Simulation summary

Task: estimate the DFT (r2SCAN) result for Na1 Np1 O8 Te2 (P1̄, No. 2).
Answer: electron effective mass m_n* (density of states) 39 mₑ, electron effective density of states (Nc) at room temperature 6.2e+21 cm^-3, energy separation between the two lowest conduction bands 0.33 eV, valence-band hole effective mass 2.2 mₑ, valence band DOS mass 3.8 mₑ and VB effective density of states at room temperature 1.8e+20 cm^-3

Q: What does DFT (r2SCAN) give for Ba4PdPt3 (Pmm2)?
A: The lightness (L*) is 72, the redness (a*) is -1, the CIELAB b* is 0.00 and the C* value in CIELAB color space is 2.